LDA run on ordered Hf0.5Zr0.5VS1.5Se2.5, sheet (remark: doubtful: it includes the strain energy of another functional's geometry) finished: mixing enthalpy ΔH_mix with respect to Hf2V2S3Se5 and Zr2V2S3Se5 in the same 2D structure = 0.092 meV/atom